HSE06@PBE run on ordered Cd₀.₅Zn₀.₅Te [P3m1] finished: computed direct band gap = 1.458 eV